r2SCAN+rVV10 run on ZnSe(110) [F-43m]/Hg2GeSe4(001) [I-4], fit 2 finished: work of separation (WoS) = 0.272 J/m2, minimum interfacial distance = 2.78 Å, interfacial dipole shift = 0.0372 eV
r2SCAN+rVV10 run on AuZn(110) [Pm-3m]/ZnSe2(110) [Pa-3], fit 2 (remark: this method failed a lab check: work of separation) finished: work of separation (WoS) = 1.15 J/m2
r2SCAN+rVV10 run on MgAu(110) [Pm-3m]/Cu(100) [Fm-3m], fit 4 finished: work of separation (WoS) = 2.64 J/m2, minimum interfacial distance = 2.61 Å, work function of the film minus that of the substrate = -0.431 eV
r2SCAN+rVV10 run on PtGe(011) [Pnma]/BeSiN2(100) [Pna21] (remark: this method failed a lab check: work of separation) finished: work of separation (WoS) = 1.78 J/m2